Simulation summary

Ir2FeSi (No. 63) by r2SCAN => absolute local spin moment on Ir including SOC 0.33 μ_B, absolute local spin moment on Fe including SOC 3.33 μ_B, net spin moment with SOC 3.93 μB per formula unit
CsTiW2O8 (No. 12) by r2SCAN+U => absolute local spin moment on Ti including SOC 0.67 μ_B
K2WF6 (C2/m) by r2SCAN+U => absolute local spin moment on W including SOC 0.90 μ_B
Na3Sc3PuS8 (R-3m) by r2SCAN => absolute local spin moment on Pu including SOC 3.76 μ_B, net spin moment with SOC 3.86 μB per formula unit
TiW (No. 227) by r2SCAN => absolute local spin moment on Ti including SOC 0.68 μ_B, net spin moment with SOC 0.87 μB per formula unit
LiCePa2Se4 (No. 10) by r2SCAN => absolute local spin moment on Ce including SOC 0.96 μ_B, net spin moment with SOC 2.34 μB per formula unit
RbCaPuBr6 (No. 163) by r2SCAN+U => absolute local spin moment on Pu including SOC 4.65 μ_B, net spin moment with SOC 4.86 μB per formula unit
Mg2RhIrO8 (No. 65) by r2SCAN => absolute local spin moment on Rh including SOC 0.72 μ_B, net spin moment with SOC 1.97 μB per formula unit